{"compound": "the gas-phase ion-pair formation e⁻ + InMe(iBu) → In(iBu)⁺ + CH3⁻ + e⁻", "method": "r²SCAN-D4//ωB97X-D3(BJ)", "remark": "not checked against measurements", "thermochemical threshold energy at 0 K [eV]": 7.90}